Calculated properties

crystal; symmetry; case; theory; result; experiment
RuRhAl2; P4/mmm; (110) surface, 4.2 Å film; DFT-PBEsol; WF 4.85 eV; -
ordered Ge₁.₅Si₁.₅N₄; P-6; S on the N site (next to 3 Ge), 1 of 16 replaced; PET-OMat-S+D3(BJ) (machine-learned potential); substitution energy E_sub 2.17 eV; -
L12 AgAu3; Pm-3m; Cu substituting for Ag, 1 in 8; DFT-PBEsol; DOS within ~0.4 eV of E_F 0.290 states/eV per atom; -
β-MoGe₂; -; (001) surface plane, t_film = 12.3 Å; PBE+rVV10L; DOS within ~0.2 eV of E_F 0.629 states/eV per atom; -
ScBi₂AlO₆; R3; neutral O-site vacancy (next to 1 Al), supercell of 30 atoms; DFT-PBEsol; maximum host-atom displacement Δr_max 0.377 Å; -
MnP-type PdSi; Pnma; (001) surface plane, t_film = 12.2 Å; DFT (LDA); DOS within ~0.2 eV of E_F 0.404 states/eV per atom; -
ordered W₀.₅Mo₀.₅N; P3m1; (11-20) surface plane, t_film = 4.3 Å; DFT (LDA); DOS within ~0.2 eV of E_F 0.494 states/eV per atom; -
FeB-type HfSi; Pnma; -; DFT-PBEsol; enthalpy of formation -0.90 eV per atom; formation enthalpy = -142 kJ/mol (298 K)